Calculated properties

We ran rev-vdW-DF2 on SiHI2/TaSi2(10-12) (Si termination, N(CH3)2 precoverage 3.9 nm⁻²) (simulation cell of 1.53 nm² in the surface plane) (remark: the layer rearranges into a higher form than its reference, and a lower one may exist) and found that its nearest surface Ta distance from adsorbate I is 3.03 angstrom, its nearest surface Ta distance from adsorbate Si is 2.57 angstrom, its nearest-neighbor distance from adsorbate Si to surface Si is 2.72 angstrom, its longest iodine-silicon bond length in the adsorbate is 2.81 angstrom and its adsorbate Si–H bond length is 1.51 angstrom.